Simulation summary

* SrIn₆Ga₂ [P4/mmm], neutral antisite In on the Sr sublattice (In_Sr), 36-atom cell: DFT-HSE06 density of states within about 0.4 eV of the Fermi energy 0.392 states/eV per atom
* Sc₃Pd₂Zn₃ [P-62m]: DFT-r2SCAN density of states within about 0.4 eV of the Fermi energy 0.630 states/eV per atom
* TiPdGe [P-6m2], neutral Ge vacancy (V_Ge), 36-atom cell: revTPSS density of states within about 0.4 eV of the Fermi energy 0.703 states/eV per atom
* Hf₃Zr₄TaN₈ [P3m1], substitutional O on the N site (O_N) (site 3 of 8), 12.5% O: DFT-PBEsol density of states within about 0.4 eV of the Fermi energy 0.305 states/eV per atom
* Pt8Si [I4/mmm]: vdW-DF-C09 density of states within about 0.4 eV of the Fermi energy 0.907 states/eV per atom
* Heusler FeCo₂Ga, substitutional Sb on the Co site (Sb_Co), 1 in 16: r2SCAN+rVV10 density of states within about 0.4 eV of the Fermi energy 0.366 states/eV per atom, electron spin polarization in an energy window around E_F -10.68 %, total magnetic moment per cell 42.64 Bohr magnetons, maximum spin magnetic moment on a single atom 3.045 Bohr magnetons
* TaNb3C2N2 [P-6m2]: mBEEF density of states within about 0.4 eV of the Fermi energy 0.375 states/eV per atom
* La2IrGe3 [P6/mmm], Hf substituting for La (next to 12 Ge), 1 in 8: r2SCAN+SOC density of states within about 0.4 eV of the Fermi energy 0.389 states/eV per atom
* CaPd₁₂Sn₃ [P4/mmm], substitutional Au on the Pd site (Au_Pd) (site 2 of 5), 4.17% Au: DFT-PBEsol density of states within about 0.4 eV of the Fermi energy 0.468 states/eV per atom
* LaCo₂B₂ [I4/mmm]: DFT (LDA) density of states within about 0.4 eV of the Fermi energy 0.443 states/eV per atom
* Mg₄Pd₂Sn₅ [P2/m], neutral Mg vacancy (V_Mg) (next to 4 Pd), 33-atom cell: DFT-r2SCAN density of states within about 0.4 eV of the Fermi energy 0.360 states/eV per atom
* Ta₄WSe₁₀, substitutional Bi on the Ta site (Bi_Ta) (site 4 of 4) in a sheet, 1 in 8: vdW-DF-cx density of states within about 0.4 eV of the Fermi energy 0.461 states/eV per atom
* CaAu₆Zn₆ [C2/m], substitutional Ag on the Zn site (Ag_Zn) (site 2 of 2), 1 in 12: DFT-r2SCAN density of states within about 0.4 eV of the Fermi energy 0.282 states/eV per atom
* Hf₄Zr₂VSb₂ [Amm2]: WC density of states within about 0.4 eV of the Fermi energy 0.804 states/eV per atom
* Zr₂PdGa [P4/mmm], substitutional Al on the Ga site (Al_Ga), 25% Al: DFT-HSE06 density of states within about 0.4 eV of the Fermi energy 0.614 states/eV per atom
* Mn₄FeRu₃Ni₄Ga₄ [P-43m]: DFT-r2SCAN density of states within about 0.4 eV of the Fermi energy 0.515 states/eV per atom, electron spin polarization in an energy window around E_F 62.17 %, maximum spin magnetic moment on a single atom 3.430 Bohr magnetons, orbital magnetic moment of the most magnetic element 0.026 Bohr magnetons, MnRuNiGa–MnFeNiGa mixing energy (F-43m endmembers as reference) -1.642 meV per atom
* MgMnHfSe₄ [Imma]: DFT-r2SCAN (remark: doubtful: the average over energy may be far from the value at the Fermi level itself, and can even change the other way) density of states within about 0.4 eV of the Fermi energy 0.081 states/eV per atom
* trivanadium tetrasulfide [P6₃/m], substitutional Mo on the vanadium site (Mo_V), 1 in 12: DFT-PBEsol density of states within about 0.4 eV of the Fermi energy 0.523 states/eV per atom
* BaRh₂GaAs [I4mm]: DFT-PBEsol density of states within about 0.4 eV of the Fermi energy 0.365 states/eV per atom
* Cu₄Zn₅ [I4/mmm]: DFT-r2SCAN density of states within about 0.4 eV of the Fermi energy 0.227 states/eV per atom
* HfSnS₃Te [Cm], neutral Hf vacancy (V_Hf) (4-fold site), 24-atom cell: rVV10 density of states within about 0.4 eV of the Fermi energy 0.137 states/eV per atom
* Ge₇Si₄C [Cm], neutral antisite Si on the Ge sublattice (Si_Ge) (site 5 of 7), 36-atom cell: DFT-HSE06 density of states within about 0.4 eV of the Fermi energy 0.036 states/eV per atom
* Mg₁₄ZnSi [P-6m2], neutral Mg vacancy (V_Mg) (next to 10 Mg and 2 Si), 32-atom cell: DFT-r2SCAN density of states within about 0.4 eV of the Fermi energy 0.380 states/eV per atom
* BaAuZn₂Ga [Fmm2]: DFT-HSE06 density of states within about 0.4 eV of the Fermi energy 0.416 states/eV per atom
* Nb₇C₃N₄ [P-6m2], substitutional B on the C site (B_C) (site 2 of 2), 11.1% B: DFT-HSE06 density of states within about 0.4 eV of the Fermi energy 0.371 states/eV per atom
* CoPd5 [R32], Cu substituting for Co, 1 in 4: HISS density of states within about 0.4 eV of the Fermi energy 0.451 states/eV per atom, electron spin polarization in an energy window around E_F -53.64 %, total magnetic moment per cell 12.97 Bohr magnetons, maximum spin magnetic moment on a single atom 2.699 Bohr magnetons
* copper [C2/m]: BEEF-vdW density of states within about 0.4 eV of the Fermi energy 0.280 states/eV per atom
* W₃VS₅Se₃ [Pm]: rev-vdW-DF2 density of states within about 0.4 eV of the Fermi energy 0.288 states/eV per atom
* MgRu₂B₂ [P4/mbm], substitutional Cu on the Ru site (Cu_Ru), 1 in 12: r2SCAN+rVV10 density of states within about 0.4 eV of the Fermi energy 0.303 states/eV per atom
* ZrPdCuIn [F-43m]: DFT-PBEsol density of states within about 0.4 eV of the Fermi energy 0.423 states/eV per atom
* HfNi₂As₂ [P-3m1]: DFT-PBEsol density of states within about 0.4 eV of the Fermi energy 0.603 states/eV per atom
* FeCoSi [P-62m], Ni substituting for Co, 1 in 9: DFT-HSE06 density of states within about 0.4 eV of the Fermi energy 0.243 states/eV per atom, electron spin polarization in an energy window around E_F -16.36 %, total magnetic moment per cell 33.76 Bohr magnetons, maximum spin magnetic moment on a single atom 2.978 Bohr magnetons